zinc-blende gallium arsenide, gallium-site phosphorus, ground-state structure at each charge state q | HSE06 (remark: the same atoms are lower as another defect) | V_rel (q = 0) -1.0 Å3 | strain derivative of the formation energy in charge state 0 under tensile biaxial strain in the (001) plane 5 meV/% | strain derivative of the defect formation energy for uniaxial stress along [110] (tensile strain positive), charge state 0, minimum over defect orientations -25 meV/% | rate of change of the formation energy with uniaxial-stress tensile strain along [110], q = 0, highest value over orientations 30 meV/%
zinc-blende Si0.5Ge0.5, interstitial boron, alloy with ordered site occupancies, in the most stable geometry found along its diffusion pathway | HSE06 (remark: a rival form or path lies close; not checked against measurements) | relaxation volume for q = +1, EF at the VBM 15.4 Å3 | ΔV_rel (q = +1, EF = EC) 12.6 Å3
fcc gold, vacancy-germanium pair (V_{Au}–Ge_{Au}), ground-state configuration along the migration path | r2SCAN (remark: a rival form or path lies close; the same calculation in PBEsol missed its lab check) | trace of the relaxation volume tensor -7.3 Å3
c-silicon, tellurium-boron pair (Te_{Si}–B_{Si}), ground-state structure at each charge state q | DD-r²SCAN | relaxation volume for q = +1, EF at the VBM -3.4 Å3 | ΔV_rel (q = +1, EF = EC) -6.1 Å3 | slope of defect formation energy vs. (001) biaxial tensile strain, charge state +1, Fermi level at VBM 27 meV/% | dE_f/dε for uniaxial stress ∥ [110] (ε > 0 in tension, q = +1, EF = E_VBM, min. over orientations) 5 meV/% | formation energy change per unit tensile strain under [110] uniaxial stress, highest value over orientations, q = +1, EF at the valence band maximum 20 meV/%